Computed values

WC gives the neutral Pd vacancy in 1T-PdSe₂ (P-3m1, no. 164) (cell size N_atoms = 27) a density of states within about 0.4 eV of the Fermi energy of 0.471 states/eV per atom.
DFT-LDA predicts that a neutral Ta-on-Mo antisite defect in Mo₂S₈TaV (Imm2, no. 44) (cell size N_atoms = 24) has a density of states within about 0.4 eV of the Fermi energy of 0.495 states/eV per atom, a spin polarization near the Fermi level of -2.25 %, a total magnetization of the cell of 1.702 Bohr magnetons and a maximum local spin moment of 0.604 Bohr magnetons.
AM05 gives the neutral Al vacancy in Al₃Ca₃Sn₂Zn (P31m, no. 157) (cell size N_atoms = 27) a density of states within about 0.4 eV of the Fermi energy of 0.332 states/eV per atom.
DFT (PBEsol) predicts that a (100) film of Ta4WC5 (about 14 Å thick ({211} on the underlying cubic axes)) has an a-axis lattice constant of 3.125 Å, a length of lattice vector b of 7.655 Å, a mean nearest-neighbour distance of 2.120 Å and a vertical distance between the top and bottom atoms of 12.30 Å.